Calculated properties

HgCd₃S₂Te₂ (P3m1) (+1% [0001] uniaxial strain) was studied in N12 (remark: without LO-TO splitting), where its top zone-centre optical mode equals 270 1/cm. Within r2SCAN, SnLiRbCl₆ (P312) (+1.6% (0001) biaxial strain) (remark: without LO-TO splitting) is found to have a top zone-centre optical mode of 314 1/cm.